compound & symmetry & theory & formation energy [eV per atom] \\
\hline
Li2GeWO6 & P312, no. 149 & DFT-r2SCAN & -2.12 \\